{"formula": "Hf3Ga2Al2", "sg": "Immm", "xc": "r²SCAN", "energy of formation [eV/atom]": -0.47}